Calculated properties

compound; space group; theory; mean Co–neighbor distance (10 nearest neighbors) [Å]
monoclinic Pt3CoSi4; Cm; r2SCAN meta-GGA; 2.549